Formula, System, Functional, Remark, Segregation energy from substitutional solution in bulk iridium (negative when the solute is bound) [eV]
Sn at the fcc Ir Σ9 (114)[1-10] symmetric tilt GB, "substitutional at the most compressed Ir site, one solute per 1.25 nm²", r²SCAN, this method missed its lab check, 0.11